DFT results

formula  theory  remark  RI at 1550 nm
a-Ge₁₉Te₅₄Se₂₇  r2SCAN with HSE06's shift  a learned potential made the glass  3.611
a-Ge₄₅Te₅₅  r2SCAN with HSE06's shift  a learned potential made the glass  4.724